Computed values

crystal	space group	case	method	calculated energy gap [eV]
CrRu2Ir6	C2/m	(001) biaxial strain, ε = +1.6%	DFT-LDA	0.00